Q: What does DFT (r2SCAN) give for an O atom (bonded to 1 In and 3 Zn; 2.84 Å from the defect) at an O vacancy (charge 0; the missing O was bonded to 4 Zn; nearest metals Zn at 1.7 Å, Zn at 1.9 Å, Zn at 2.1 Å, Zn at 2.8 Å and Zn at 2.9 Å) in amorphous ternary oxide containing indium and zinc in a mole ratio of 1 to 5 (remark: not checked against measurements; a learned potential made the glass; it may ionize in a larger cell; with the core hole its sign may differ)?
A: The initial-state O 1s binding-energy shift (relative to its element's mean in the defect-free film) is -0.16 eV and the initial-state O 1s binding-energy shift (relative to the same atom without the defect) is 0.03 eV.

Task: estimate the r2SCAN + T-matrix and Boltzmann transport result for Ga on Si's site in 4H-SiC (space group P63mc) (4H polytype, hexagonal (h) Si site, charge -1, no free-carrier scattering, 1e20 defects/cm³) (remark: this method missed its lab check on dopants that give free carriers; the defect's scattering is probably a little low).
Answer: lattice thermal conductivity at 300 K (perpendicular to c) 224 W/(m K) and lattice thermal conductivity at 300 K (along c) 196 W/(m K)

Task: estimate the harmonic transition-state theory on optB88-vdW//rev-vdW-DF2 result for the elementary step CH₃* + * → CH₂* + H* on Cu(111) (remark: the same calculation in rev-vdW-DF2 missed its lab check on barriers).
Answer: log10 of the forward rate constant in s⁻¹ (200 °C) -1.3, log10 of the forward rate constant in s⁻¹ (300 °C) 1.1, log10 of the forward rate constant in s⁻¹ (400 °C) 2.8 and log10 of the backward rate constant in s⁻¹ (300 °C, per site at unit coverages) 7.4

Task: estimate the HSE06-D3(BJ)//r2SCAN+rVV10 result for the ligand transfer F* + In(CH3)3 → CH3* + InF(CH3)2, which hands CH3 to a top Zn atom (originally bonded to 4 F and 1 O) on (101̄0) surface of fluorinated wurtzite-type ZnO, 11.9 F atoms/nm² (1.34 nm² slab cell) (remark: r2SCAN+rVV10 missed its lab check on barriers; a higher saddle may lie on the way; the barrier may be largely the molecule's release from another site; the surface is metastable, as it has a lower form).
Answer: activation barrier (from the adsorbed state) 0.29 eV, transition-state energy (relative to the separated reactants) -0.59 eV, reverse barrier (from the adsorbed products) 0.64 eV and overall barrier (largest rise from any state to a later one, desorption included) 1.55 eV

Q: What does r2SCAN+rVV10 give for diethyl disulfide adsorbed on amorphous SiO₂ with 4.1 OH/nm² (in-plane cell area 1.45 nm²) (remark: one patch of a glass that a learned potential made; the slab has a lower form)?
A: The shortest distance from the molecule's S to the surface's H is 2.28 Å and the net Bader charge of the adsorbed molecule is 0.09 e.

Task: estimate the HSE06 ΔSCF on r2SCAN+rVV10 geometries result for a C atom (in C5HF6O2, which has no bond to the surface; bonded to H and 2 C) of reacted hexafluoroacetylacetone (enol) (split into C5HF6O2 (with no bond to the surface) and H (on N)) on amorphous Si2N2O with 1.7 NH2, 3.4 OH and 3.4 NH per nm² (coverage 0.85 × 10¹⁴ cm⁻²) (remark: not checked against measurements; one small patch, and a learned potential made the glass; the surface is metastable, as it has a lower form; other products may be lower).
Answer: core-level C 1s binding-energy shift (relative to C bonded to H and 2 C in gaseous Hhfac) -2.85 eV

Q: What does r2SCAN+rVV10 give for the reaction Si-Si + H2O → Si-OH + H-Si of one molecule with one Si-Si bond in amorphous hydrogenated silicon carbide (a-SiC:H) containing 42 at.% hydrogen (Si₄₀C₄₄H₆₀ model) (at one 2.39 Å bond picked for a low transition state, with the attacked Si bonded to 2 C and 2 Si, and the leaving Si to 1 H, 2 C and 1 Si at angles of 98°, 116° and 116° to the bond, at the transition state) (remark: the glass is a bond-switching model)?
A: The Bader charge of the attacked Si is 2.01 e, the Bader charge of the leaving Si is 1.68 e, the Bader charge of the molecule's O is -1.38 e and the Bader charge of the transferred H is 0.51 e.

Task: estimate the RPBE on r2SCAN geometries result for In on Si's site at the stacking fault on (110) in WSi2 (space group I4/mmm) (with a shift of 1/4[1-11]) (remark: not checked against measurements).
Answer: segregation energy (on the site nearest the fault plane, negative if bound) -0.072 eV

Task: estimate the RPBE on rescaled r2SCAN geometries result for a freestanding [111]-oriented nanowire, 0.57 nm in diameter, of Nb (space group Im3̄m, #229) (longitudinal transport at 300 K, 4 atoms per period) (remark: not checked against measurements).
Answer: ballistic conductance (Fermi level shifted by -0.2 eV) 4.10 G₀, ballistic conductance (Fermi level shifted by -0.1 eV) 4.66 G₀, ballistic conductance (Fermi level shifted by +0.1 eV) 4.88 G₀ and ballistic conductance (Fermi level shifted by +0.2 eV) 6.01 G₀

Q: What does r2SCAN + spin-orbit coupling give for YRhSi (space group Pnma) (r2SCAN structure, axes b < a < c)?
A: The product ρλ of resistivity and mean free path (constant mean free path, along a) is 29.6 ×10⁻¹⁶ Ω m², the product ρλ of resistivity and mean free path (constant mean free path, along b) is 15.6 ×10⁻¹⁶ Ω m², the product ρλ of resistivity and mean free path (constant mean free path, along c) is 28.0 ×10⁻¹⁶ Ω m² and the product ρλ of resistivity and mean free path (constant mean free path, from the conductivity's mean over directions) is 22.5 ×10⁻¹⁶ Ω m².

Task: estimate the RPBE//r2SCAN+rVV10 result for initially bare Pt(111), after adsorbing 11.2 H per nm² (0.80 nm² cell) (remark: r2SCAN+rVV10 missed its lab check on level shifts; r2SCAN+rVV10's magnetism here may be an artefact).
Answer: work function 5.09 eV and change in work function from the unmodified surface -0.41 eV

Task: estimate the r2SCAN + T-matrix and Boltzmann transport result for a W-for-Zn substitution in GaInO₄Zn (space group R3m, #160) (ordered host, defect charge +4, carrier scattering of phonons omitted, direction-averaged) (remark: this method missed its lab check on dopants that give free carriers; the defect's scattering is probably a little low; the real, disordered material conducts heat much less well).
Answer: threshold defect concentration (lowering the lattice thermal conductivity at 300 K by 10%) 9.9e+18 cm⁻³ and threshold defect concentration (lowering the lattice thermal conductivity at 300 K by 50%) 2.1e+20 cm⁻³

Q: What does optB88-vdW//r2SCAN+rVV10 give for the reaction N-H* + HfCp(NMe2)3 → N-Hf(C5H5)(NMe2)2* + HNMe2 (HfCp(NMe2)3 = (cyclopentadienyl)tris(dimethylamido)hafnium) at a full inhibitor layer of methanesulfonic acid (bound by MeSO3H + NH2* → CH3SO3* + NH3; 3.4 per nm²), less one molecule per cell, on a-Si₃N₄ surface bearing 4.3 NH₂ groups and 4.3 NH groups per nm² (in-plane cell area 1.16 nm²) (remark: not checked against measurements; its edge-sharing tetrahedra may be unusually reactive; one patch of a glass that a learned potential made; the slab has a lower form)?
A: The reaction energy (from the separated reactants to the separated products) is 0.21 eV.

Q: What does DD-PBE0 on r2SCAN+rVV10 geometries give for anatase TiO2 with 1 Ba for Ti and 2 Ta for Ti in 16 formula units (lowest arrangement found, stress-free, space group P1) (remark: not checked against measurements)?
A: The computed band gap is 3.3 eV.

Task: estimate the DFT (r2SCAN) result for an O atom (bonded to 3 In and 1 Zn; to 4 In and 1 Zn without the defect; 1.99 Å from the defect) at an O vacancy (charge +2; the missing O was bonded to 4 In; nearest metals In at 1.7 Å, In at 2.1 Å, In at 2.3 Å, In at 2.5 Å and Zn at 3.2 Å) in non-crystalline In–Ga–Zn oxide with [In]:[Ga]:[Zn] = 5:1:6 (remark: not checked against measurements; a learned potential made the glass; includes a lasting rearrangement of the glass; without the cell's charged background, about 0.2 eV higher per unit of positive charge; with the core hole its sign may differ).
Answer: initial-state O 1s binding-energy shift (relative to its element's mean in the defect-free film) 0.46 eV and initial-state O 1s binding-energy shift (relative to the same atom without the defect) 0.65 eV

Q: What does r2SCAN+rVV10 give for a van der Waals stack of two identically oriented H-MoTe₂ monolayers arranged as AbA BcB (sites labeled bottom to top, uppercase for anions, carriers induced equally by top and bottom gates, Fermi-Dirac occupations at 300 K, frozen geometry) (remark: not checked against measurements)?
A: The share of the carriers on layer 1 from the bottom with 3×10¹³ holes per cm² is 0.42, the share of the carriers on layer 2 from the bottom with 3×10¹³ holes per cm² is 0.58, the share of the carriers on layer 1 from the bottom with 1×10¹³ holes per cm² is 0.34, the share of the carriers on layer 2 from the bottom with 1×10¹³ holes per cm² is 0.66, the share of the carriers on layer 1 from the bottom with 0.3×10¹³ holes per cm² is 0.27 and the share of the carriers on layer 2 from the bottom with 0.3×10¹³ holes per cm² is 0.73.

Task: estimate the PBEsol on r2SCAN geometries result for substitutional Cu on the W site in amorphous W₅₀Si₂₀N₃₀ (averaged over sites) (remark: not checked against measurements; a learned potential made the glass; the glass settled further at some sites).
Answer: substitution energy (against bulk Cu and bulk W) 1.13 eV

Q: What does RPBE//r2SCAN+rVV10 give for the reaction OH(surface) + 1/2 F2(g) → F(surface) + 1/2 O2(g) + 1/2 H2(g) on hydroxylated monoclinic HfO2(-111), with 2.3 terminal OH and 2.3 bridging OH per nm², after replacing 4.6 OH per nm² by F (1.31 nm² cell) (remark: not checked against measurements)?
A: The mean reaction energy (from zero up to this coverage) is -0.80 eV.

Task: estimate the RPBE ΔSCF on r2SCAN+rVV10 geometries result for a Cl atom (in AlCl2; bonded to Al; Cl-Al 2.12 Å) of reacted AlCl3 (split into AlCl2 (on O) and Cl (on Mo)) on Mo(110) with half a monolayer of O adsorbed at three-fold hollows in a (2×1) pattern (coverage 0.89 × 10¹⁴ cm⁻²) (remark: its lab check passed, but had no case like this; other products may be lower).
Answer: core-level Cl 2p3/2 binding energy (from the Fermi level, calibrated to one measured line) 199.01 eV

Q: What does a collision-limit estimate on ωB97M-V//PBE0-D3(BJ) give for the gas-phase reaction Mg(dmap)2 → Mg(dmap) + dmap (dmap: 1-dimethylamino-2-propoxo) (remark: not checked against measurements)?
A: The log10 of an upper bound on the high-pressure rate constant in s⁻¹ (200 °C) is -33.7, the log10 of an upper bound on the high-pressure rate constant in s⁻¹ (300 °C) is -24.0 and the log10 of an upper bound on the high-pressure rate constant in s⁻¹ (400 °C) is -17.2.

Q: What does r2SCAN+rVV10 give for the band of the umbrella of GeH3 bonded to Ge (2 modes per cell) at the reacting site after the step Ge2H6(g) → GeH3* + GeH3* (at neighbouring atoms of two dimers in one row (bare Ge and bare Ge)) on otherwise H-covered Si(001)-2×1 (2.4 nm² cell) (remark: the product may have lower forms)?
A: The harmonic wavenumber of the band's lowest mode is 758 cm-1 and the harmonic wavenumber of the band's highest mode is 778 cm-1.

Task: estimate the DFT-PBEsol result for wurtzite GaN with Dy on 8.33% of the cation sites (stress-free, one quasi-random Ga44Dy4N48 cell) (remark: not checked against measurements).
Answer: electromechanical coupling kt² 3.1 %

Q: What does HSE06+rVV10 on r2SCAN+rVV10 geometries give for single Rh atom on freestanding 1T-ZrS₂ monolayer with one S vacancy in the top S layer (at its adsorption site for approach from above, sheet supercell of 47 atoms)?
A: The highest filled level relative to the vacuum (on the atom's side) is -5.77 eV and the lowest empty level relative to the vacuum (on the atom's side) is -5.03 eV.

Task: estimate the transition-state theory with Eckart tunneling on PBE0-D3(BJ)//ωB97X-D3(BJ) result for the gas-phase ligand exchange MoO2Cl2 + SiH(CH3)3 → MoH(O)2Cl + SiCl(CH3)3 (remark: not checked against measurements).
Answer: log10 of the rate constant in cm³ molecule⁻¹ s⁻¹ (100 °C, high-pressure limit) -24.9, log10 of the rate constant in cm³ molecule⁻¹ s⁻¹ (200 °C, high-pressure limit) -22.8, log10 of the rate constant in cm³ molecule⁻¹ s⁻¹ (300 °C, high-pressure limit) -21.4 and log10 of the rate constant in cm³ molecule⁻¹ s⁻¹ (400 °C, high-pressure limit) -20.4

Task: estimate the rev-vdW-DF2 result for the TS geometry for migration of atomic fluorine into the CoSi₂(111) surface terminated by Si (F coverage 2.0 atoms/nm², between the most stable surface site and the most stable subsurface site up to 2.58 Å deep) (remark: the saddle leads to a state with a displaced host atom).
Answer: vibrational frequency of F in the fixed host (lower of two modes across the path) 228 cm⁻¹ and vibrational frequency of F in the fixed host (higher of two modes across the path) 375 cm⁻¹

Task: estimate the DFT (r2SCAN) result for Si₃Ge:As (P-4m2, [As] = 2.5×10²⁰ cm⁻³, 0.694% of Si sites) (ordered alloy, periodic array of neutral dopants, site beside 2 Si and 2 Ge, at the undoped r2SCAN lattice, site symmetry mm2, no spin-orbit coupling) (remark: not checked against measurements; another form is close in energy, and other methods may prefer it).
Answer: energy of the conduction valley at 0.33 of the way from Γ to Z relative to the band edge (undoped host) 0.189 eV and change on doping in the energy of the conduction valley at 0.33 of the way from Γ to Z relative to the band edge -0.012 eV

Task: estimate the BEEF-vdW on rev-vdW-DF2 geometries result for an ordered monolayer of the amine C4H11N (R-NH2 → RNH2*, R = butyl) on unmodified cobalt (0001) (4.76 molecules/nm², 1 per cell) (remark: this kind of calculation missed its lab check; such changes were mostly too negative).
Answer: change in work function on coating -2.87 eV

Q: What does r2SCAN ΔSCF on r2SCAN+rVV10 geometries give for a C atom (bonded to 3 H and Al, and to Al of the surface) of intact adsorbed AlMe3 on clean (101̄0) surface of AlN (coverage 1.08 × 10¹⁴ cm⁻²) (remark: not checked against measurements; at best metastable, as a reacted form is lower)?
A: The core-level C 1s binding-energy shift (relative to C bonded to 3 H and Al in gaseous AlMe3) is -0.62 eV, the initial-state part of the C 1s shift (relative to C bonded to 3 H and Al in gaseous AlMe3) is 0.81 eV and the final-state (screening) part of the C 1s shift (relative to C bonded to 3 H and Al in gaseous AlMe3) is -1.43 eV.

Task: estimate the DFT-PBEsol result for monoclinic Hf₀.₅Zr₀.₅O₂ (P21/c) (polar-phase (011) in-plane lattice, ε∥ = -1%, this phase in its lowest-energy epitaxial orientation, single quasirandom Hf₁₆Zr₁₆O₆₄ supercell) (remark: not checked against measurements).
Answer: shortest edge of the pseudocubic cell 5.111 Å, middle edge of the pseudocubic cell 5.190 Å and longest edge of the pseudocubic cell 5.385 Å

Q: What does PW6B95-D3(BJ)//ωB97X-D3(BJ) give for gaseous Ni(CH3N(CH3)CH2C(CH3)O)(dmap) (dmap: 1-dimethylamino-2-propoxide)?
A: The energy of the quartet relative to the doublet is 45.8 kJ/mol.

Task: estimate the hybrid DFT (HSE06) result for an O vacancy holding one H in amorphous In-Ga-Zn oxide (In:Ga:Zn = 2:1:1) (mean over 3 sites with 1 In + 2 Ga around the site) (remark: a learned potential made the glass; not checked against measurements).
Answer: reaction energy per H of filling the vacancy from H2 gas (negative if favourable) (charge 0 when empty and +1 when filled, Fermi level at the conduction band minimum) -0.52 eV and reaction energy per H of filling the vacancy from H2 gas (negative if favourable) (charge +2 when empty and +1 when filled, Fermi level at the conduction band minimum) -0.07 eV

Q: What does optB88-vdW//rev-vdW-DF2 give for the reaction Pt(CH2CHCH2)2* → Pt(CH2CHCH2)* + CH2CHCH2* on Si-terminated PtSi(011) (axes b < a < c) (remark: the same calculation in rev-vdW-DF2 missed its lab check)?
A: The activation barrier from the adsorbed reactant is 0.51 eV and the energy of the transition state relative to the gas-phase reactant is -3.42 eV.